First-principles data

According to MACE-MPA-0 (machine-learned potential), SiC [P3m1] has an E − E(P63mc) of 0.96 meV per atom.